First-principles data

| Formula | Case | Method | Remark | Result |
|---|---|---|---|---|
| aqueous oxidation of the Si-Ge bond of SiH-Ge at a corner of a ten-atom cage cut from silicon and capped with H, as on a (111) face, with Si elsewhere (a cluster model of SiGe) by H2O2 | 3 extra explicit H2O, [etchant] = 1 M, multistep oxidation pathway | r2SCAN-D4/SMD//B3LYP-D4 | this method missed its lab check; in ωB97M-V/SMD it lies below a neighboring minimum, so is no barrier from that side | free energy of activation from the separated reactants to the first transition state at 25 °C (Si–O bond formation with 2 hydrogen transfers) 79.7 kJ mol⁻¹ |
| the aqueous cleavage of the Si-O bond of SiF3-OSiF3 (a cluster model of SiO2) by HF with H3O⁺ | 3 further explicit waters, etchant at 1 mol/L, its parts already together, associative path | ωB97M-V/C-PCM//B3LYP-D4 | this method missed its lab check; in ωB97M-V/SMD it lies below a neighboring minimum, so is no barrier from that side | free energy of TS1 (Si–F formation with H transfer) relative to the isolated reactants at 25 °C 42.7 kJ mol⁻¹; Gibbs free energy of the fourth transition state (Si-O bond cleavage) relative to the separated reactants at 25 °C 45.9 kJ mol⁻¹ |
| aqueous cleavage of the Sn-O bond of Sn(CH3)(OH)2-OSn(OH)2CH3 (a cluster model of a tin-oxo resist) by oxalic acid | 3 added explicit waters, c(etchant) = 1 mol/L, via initial addition of the new group to the metal | ωB97M-V/C-PCM//B3LYP-D4 | this method missed its lab check; no saddle was found, so a constrained structure stands in for it; includes the metal's uptake of water; the metal may hold too few waters; forms with a further bridge, which can be much lower, were left out | ΔG of TS1 for Sn-O bond formation at 25 °C with respect to the separate reactants 11.9 kJ mol⁻¹ |
| the aqueous cleavage of the Si-Si bond of Si(OH)3-SiH3 (a cluster model of silicon) by water | 1 further explicit water, in pure water, associative path | DLPNO-CCSD(T)/CBS//B3LYP-D4 plus ωB97M-V/SMD solvation | this method missed its lab check; in ωB97M-V/SMD it lies below a neighboring minimum, so is no barrier from that side | ΔG of TS1 for Si-O bond formation at 25 °C with respect to the separate reactants 71.0 kJ mol⁻¹ |
| HO2⁻ oxidation of the silicon–hydrogen bond of SiF3-H in aqueous medium | 3 extra explicit H2O, [etchant] = 1 M, multistep oxidation pathway | ωB97M-V/SMD//B3LYP-D4 | this method missed its lab check; no saddle was found, so a constrained structure stands in for it; in ωB97M-V/SMD it lies below a neighboring minimum, so is no barrier from that side | ΔG of TS1 for Si-O bond formation at 25 °C with respect to the separate reactants 12.7 kJ mol⁻¹ |
| aqueous cleavage of the B-O bond of [B(OH)F2-OSiH3]⁻ (a cluster model of borosilicate glass) by water | 3 further explicit waters, in pure water, dissociative path | DLPNO-CCSD(T)/CBS//B3LYP-D4 plus ωB97M-V/SMD solvation | this method missed its lab check; no saddle was found, so a constrained structure stands in for it | Gibbs energy of the first transition state relative to the separated reactants (B-O breaks, 25 °C) 110.0 kJ/mol |
| cleavage of the Hf–O bond by H2O2 (O–O bond retained) in water for the Hf(OH)2F-OHf(OH)3 cluster model of HfO2 | 3 added explicit waters, c(etchant) = 1 mol/L, via initial addition of the new group to the metal | PBE0-D3(BJ)/SMD//B3LYP-D4 | this method missed its lab check; no saddle was found, so a constrained structure stands in for it; includes the metal's uptake of water; the metal may hold too few waters; forms with a further bridge, which can be much lower, were left out | ΔG of TS1 for Hf-O bond formation at 25 °C with respect to the separate reactants -37.3 kJ mol⁻¹ |
| cleavage of the Ge–H bond in the SiGe cluster model GeH(SiH3)(OH)-H by aqueous F⁻ | 1 M etchant, 3 more waters treated explicitly, associative channel | DLPNO-CCSD(T)/CBS//B3LYP-D4 plus ωB97M-V/SMD solvation | this method missed its lab check; no saddle was found, so a constrained structure stands in for it | ΔG of TS1 for Ge-F bond formation at 25 °C with respect to the separate reactants 70.8 kJ mol⁻¹; Gibbs free energy change ΔG on going from the separated reactants to the second TS (Ge–H scission) at 25 °C 165.1 kJ mol⁻¹ |
| Si–N scission by H3PO4(aq) at Si(OH)2-NH in cyclo-Si(OH)2NH(SiH2NH) (Si3N4 cluster model) | 1 M etchant, 3 more waters treated explicitly, associative channel | ωB97M-V/SMD//B3LYP-D4 | this method missed its lab check; no saddle was found, so a constrained structure stands in for it | free energy of activation from the separated reactants to the first transition state at 25 °C (Si–O bond formation with 3 hydrogen transfers) 11.2 kJ mol⁻¹ |